Crystal, Space group, System, Functional, Result
Al, P6/mmm, -, PET-OMat-S (machine-learned potential), ΔE vs. FCC 117.8 meV/atom
ordered Sn0.5Ge0.5Se, Pmn21, "biaxially strained by +1.6% in the (010) plane, cell otherwise fixed", SCAN, electron effective mass m* 0.29 m_0
As3N5, Imm2, -, r2SCAN, hole effective mass (harmonic mean over directions) 1.388 m_0
GeSSe, -, "2D sheet, at the lattice parameters of SnSSe", HSEsol, theoretical minimum vertical band gap 1.456 eV
ordered Ge0.5Si0.5O2, P21, -, PBEsol, theoretical E_gap 3.99 eV
Rb2CuBiCl6, P-3m1, -, PBE+D3, theoretical E_gap 1.93 eV
ordered Zr0.25Ti0.75Si, Pm, (001) in-plane biaxial strain of +1%, LDA, "near-Fermi-level density of states (DOS, window half-width ≈ 0.2 eV) 0.299 states/eV per atom; E_strain 2.312 meV/atom; mean in-plane normal stress in the tension-positive convention 2.911 GPa"
Al4O5, Cmcm, -, LDA+U, theoretical E_gap 1.09 eV